r²SCAN+rVV10//rev-vdW-DF2 gives the reaction Mo((CH3)3CN)2(N(CH3)2)2* + O* → Mo((CH3)3CN)2(CH3NCH2)(N(CH3)2)* + OH* on Mo(111) (remark: this method puts whole depositions too far uphill) a reaction energy (each species adsorbed separately) of -0.26 eV.

rev-vdW-DF2 gives cyclo[CH₂CH₂CH₂CH₂CH₂CH₂CHCH]* → cyclo[CH₂CH₂CH₂CHCH₂CH₂CHCH]* + H* on Ru(0001) (remark: not checked against measurements) a reaction energy (each species adsorbed separately) of -0.06 eV.